elementary step CH3CH2OH* ⟶ CH3CHOH* + H* on a Ru(0001) surface precovered with hexafluoroacetylacetonate at 1.3 nm⁻², 1.59 nm² cell, hfac: hexafluoroacetylacetonate
functional: rev-vdW-DF2
remark: this method missed its lab check on clean surfaces' barriers; any barrier to entering the layer is left out
energy of the transition state relative to the gas-phase reactant: -0.49 eV

2H-aluminum nitride, calcium–zirconium complex (Ca_Al–Zr_Al), charge +1, spin 1/2, about C1 symmetry, nucleus: Al with 4 N at 1.85 to 1.90 Å, 1.9 Å from the atom with the most spin, the higher in isotropic coupling's size of 2 such
functional: DD-PBE0 on HSE06 geometries
remark: the isotropic part lacks core polarization
isotropic ²⁷Al hyperfine coupling a: -28.4 MHz
axial ²⁷Al hyperfine coupling b (A∥ = a + 2b): 0.83 MHz

V_O near the orthorhombic Hf0.5Zr0.5O2(100)/amorphous Al2O3 interface, layer: amorphous Al2O3, distance from interface 1: 2.3 Å, bonded atoms: 3 Al
functional: TASK
remark: one site in one model; a lower structure may be missing; the same calculation in HSE06 missed its lab check
effective correlation energy U (charge +1): -0.83 eV

ruthenium aluminide (space group Pm-3m, #221), Sb impurity, chemical-potential range limited by precipitation of the pure elements or by vacancies forming spontaneously, without other compounds as competing phases
functional: PBEsol on r2SCAN geometries
remark: the same calculation in r2SCAN missed its lab check; may not be converged with the cell's size; this route is in doubt
equilibrium activation energy of diffusion by Ru vacancies, from its most stable site (Ru-rich): 5.95 eV
equilibrium activation energy of diffusion by Ru vacancies, from its most stable site (Al-rich): 2.79 eV

β-Si3N4(0001) with NH2 and NH coverages of 6.0 and 6.0 nm⁻², band of the bend of CH bonded to two C (the 9th highest in wavenumber of 9 such; one mode per cell) at the reacting site after the step N-H* + SiPh(OMe)3 → N-SiPh(OMe)2* + MeOH, 1.5 nm² surface cell
functional: rev-vdW-DF2
remark: not checked against measurements; the product may have lower forms
infrared intensity (per cell, field normal to the surface): 27 km/mol

a Ge vacancy near the interface of SiO2 on Si0.5Ge0.5(001) strained to Si, 4.9 Å into the Si0.5Ge0.5 from interface 1, at a site bonded to 2 Ge + 2 Si
functional: HSE06
remark: one site in one model; shallow levels aren't counted; the defect moves or rebonds away from this site; its rebonding leaves an atom further out short of a bond
stable charge with the Fermi level at the VBM of Si0.5Ge0.5: 0.00 e
stable charge with the Fermi level at the CBM of Si0.5Ge0.5: -2 e

amorphous In-Zn oxide (In:Zn = 2:1), O atom (bonded to 3 In and 1 Zn at 2.09 to 2.20 Å), defect-free, quenched sample 3
functional: HSE06 on r2SCAN geometries
remark: such values missed their lab check; a learned potential made the glass
quadrupole coupling C_Q of ¹⁷O: 3.51 MHz

wurtzite GaN (space group P63mc), B on Ga's site next to Mn on Ga's site, charge +1, C1 symmetry, local vibrational mode: the highest of 10
functional: PBEsol at r2SCAN's lattice
remark: may lie within the host's longitudinal optical band
harmonic wavenumber: 755 cm-1

the reaction SiH3Cl* → SiH2Cl* + H* on Si-terminated NbSi2(10-12) precovered with 7.8 CH3O per nm², 1.53 nm² cell
functional: RPBE//rev-vdW-DF2
remark: not checked against measurements; the surface itself rearranges; an adsorbed state may be short-lived; it may split as it lands
reaction energy (each species adsorbed separately): 1.02 eV

vapor-phase conversion of ZrHF3 and BH3 into ZrH2F2 and BH2F by exchange of ligands
functional: ωB97X-D3(BJ)
reaction entropy at 298 K and 1 bar: 15.0 J/(mol K)
zero-point contribution to the reaction enthalpy: 0.1 kJ/mol

rutile titanium dioxide, tungsten on the titanium site (W_Ti), charge 0, spin 1, about Cs symmetry, nucleus: Ti with 6 O at 1.93 to 2.00 Å, 3.56 Å from the atom with the most spin
functional: r2SCAN on HSE06 geometries
remark: hardly checked against measurements for such a metal; the orbital term is left out, and may be large; in a test radical the isotropic part was over 25% off the all-electron value
axial ⁴⁷Ti hyperfine coupling b (A∥ = a + 2b): -0.01 MHz

reaction Rh(Me-amd)(CO)* → Rh(Me-amd)* + CO* on Si-terminated MnP-type RhSi(011) (axes b < a < c) precovered with 15.2 Si per nm², 1.58 nm² cell, Me-amd: N,N'-dimethylacetamidinate
functional: harmonic transition-state theory on RPBE//rev-vdW-DF2
remark: the surface itself rearranges; the barrier may be far too high, as the path may not begin at the reactant's lowest pose
log10 of the backward rate constant in s⁻¹ (300 °C, per site at unit coverages): 12.4